We ran ensemble Monte Carlo (on r2SCAN's valleys corrected by HSE06) on tetragonal AgGaS$_{2}$ (bands: hse06, direction: fastest, kelvin: 300, field: 100, length: 50) and found that its maximum electron drift velocity is 1.93 10⁷ cm/s, its electric field to reach 90% of the maximum electron drift velocity is 40 kV/cm, its electron ⟨v⟩ over the first 50 nm travelled at F = 100 kV/cm is 2.57 10⁷ cm/s and its electron drift mobility in the field direction from Monte Carlo simulation is 640 cm² V⁻¹ s⁻¹.

When inverse perovskite Ba$_{3}$PbO is calculated with r2SCAN+rVV10, the T$_{vis}$ (daylight, 200 nm thick film) is 0.00 %, the quasi-static Q$_{LSPR}$ (−ε$_{1}$/ε$_{2}$) at 555 nm is 0.00, the reflectance R at λ = 555 nm is 41 % and the 555 nm reflectivity contrast between light polarizations is 0 points.

We ran DFT-HSE06 on ordered Ga0.75Al0.25Bi in No. 215 and found that its calculated band gap is 0.00 eV.

We ran r2SCAN+rVV10 on Bi2GeO5 in Pnma and found that its bulk elastic modulus is 84 GPa.

We ran DFT-HSE06 on CsPrCdTe3 in Cmcm (remark: 4f levels left out) and found that its calculated band gap is 2.25 eV.

When Pb$_{2}$HgO$_{2}$Cl$_{2}$ in C2/m is calculated with HSEsol, the formation energy per atom is -1.03 eV per atom.

When SrLaNiRuO$_{6}$ in Pc is calculated with r2SCAN+U, the bulk elastic modulus is 161 GPa.

When ecandrewsite (ZnTiO$_{3}$) (temperature: 300) is calculated with Boltzmann equation in the hybrid HSE06, the average κ$_{L}$ at 300 K (HSE06, BTE) is 5.55 W/m-K, the smallest principal value of the HSE06 BTE lattice thermal conductivity tensor at 300 K is 4.76 W/m-K, the κ$_{L}$,max/κ$_{L}$,min at 300 K (HSE06, BTE) is 1.25, the mean frequency-normalised phonon linewidth at 300 K from HSE06 Boltzmann transport is 3.48 % and the coherence fraction κ$_{C}$/κ$_{L}$ at 300 K (HSE06, BTE) is 10.85 %.